Simulation summary

Within r2SCAN meta-GGA, Hf1 Ho3 Na3 S8 (space group R-3m, No. 166) is found to have a mean Bader basin volume (Na) of 9.3 Å³, a mean Bader basin volume (Ho) of 15.1 Å³, a mean Bader basin volume (Hf) of 12.3 Å³ and a mean Bader basin volume (S) of 32.7 Å³.
Ca1 Pd5 (space group P6/mmm, No. 191) was studied in r2SCAN meta-GGA, where its mean Bader basin volume (Ca) equals 13.8 Å³ and its mean Bader basin volume (Pd) equals 18.7 Å³.